Simulation summary

Within r2SCAN meta-GGA, the (010) surface of Hf3SiC (Cmcm) is found to have an E_vac − E_F of 4.82 eV.
Within r2SCAN meta-GGA, the (013) surface of Fe2CuGe2 (Pmma) is found to have an E_vac − E_F of 4.57 eV.
The (010) surface of RbCu2S3 (Cmcm) was studied in r2SCAN meta-GGA, where its E_vac − E_F equals 2.65 eV.
The (2-1-13) surface of Ti3MnSe6 (R-3) was studied in r2SCAN meta-GGA, where its E_vac − E_F equals 4.95 eV.